Compound; Space group; Case; Method; Remark; Result
Co2TiGe; Fm-3m; (110) surface, ending in Co2TiGe over Co2TiGe; DFT-r2SCAN; -; sphere-integrated magnetic moment of the topmost cobalt atoms 0.95 Bohr magnetons
monoclinic FePS; P21/c; N_S, at the allowed chemical potentials that minimize its formation energy; r2SCAN with HSE06 band edges; -; "defect formation energy of the +3 charge state for E_F at the valence band edge 1.86 eV; defect formation energy of the +2 charge state for E_F at the valence band edge 1.63 eV; defect formation energy of the +1 charge state for E_F at the valence band edge 2.11 eV; defect formation energy of the 0 charge state for E_F at the valence band edge 2.89 eV; defect formation energy of the -1 charge state for E_F at the valence band edge 3.70 eV"
Gd2S3-type yttrium oxide; -; Li_i; DFT-HSE06; -; "(+1/0) donor level above the valence band 4.26 eV; donor ionization energy (+1/0) 0.02 eV"
CdI2-type zirconium diselenide; -; N_Se, at the allowed chemical potentials that minimize its formation energy; r2SCAN+rVV10 with HSE06 band edges; -; "defect formation energy of the 0 charge state for E_F at the valence band edge 1.37 eV; defect formation energy of the -1 charge state for E_F at the valence band edge 1.38 eV"
tetragonal CuHg2AlSe4; I-4; Cu_Hg, 2b site (0, 0, 0.5), under growth conditions most favorable to the defect; r2SCAN+rVV10 with HSE06 band edges; -; E_form (E_F at midgap) 0.27 eV
rhombohedral lithium niobate; R3c; F_O; r2SCAN with HSE06 band edges; further charges may be stable; spectral width of the emission at T = 300 K (h⁺ capture, initial q = 0) 0.64 eV
(130) orthorhombic CaFeOSe surface; Cmc21; top layer O, then Fe; DFT-r2SCAN; -; sphere-integrated magnetic moment of the topmost iron atoms 3.03 Bohr magnetons
Ba2CuWO6; I4/mmm; (112) surface, ending in half a plane of O over O, from the bulk band edges; DFT-HSE06; -; ionization potential (IP) 7.06 eV
monoclinic MgZn3S4; Pm; neutral V_Mg, at the Mg-rich extreme; DFT-r2SCAN; -; formation energy 6.05 eV
anatase titanium dioxide; -; migration of the fluorine interstitial, q=+1; DFT-r2SCAN; "At the highest saddle the closed shell isn't the lowest electronic state; this method missed its lab check"; migration barrier in the (0 0 1) plane 2.72 eV
(101) orthorhombic barium aluminate surface; P212121; top layer Ba4O4, then O, from the bulk band edges; DFT-HSE06; -; CBM depth below vacuum 0.09 eV
(10-11) trigonal BaCa2Te3 surface; P-3m1; top layer half a layer of Te, then Ca, Te and Ba, from the bulk band edges; r2SCAN+rVV10; -; CBM depth below vacuum 3.19 eV
Mn5Fe3; Cmmm; (110) surface, ending in MnFe over Fe; DFT-r2SCAN; -; E_vac − E_F 3.91 eV
trigonal Ge2Te3; P-31m; neutral V_Ge, 2e site (0, 0, 0.17), under Ge-rich conditions; r2SCAN+rVV10; -; E_f (unrelaxed) 2.60 eV
monoclinic strontium pyrovanadate; C2/m; Vac_Sr; r2SCAN with HSE06 band edges; -; FWHM at 300 K of the luminescence from electron capture by a centre of charge -1 0.63 eV
(100) orthorhombic Ta3O7F surface; Cmmm; top layer 2 O, then Ta3O3F, from the bulk band edges; DFT-r2SCAN; -; ionization potential (IP) 7.77 eV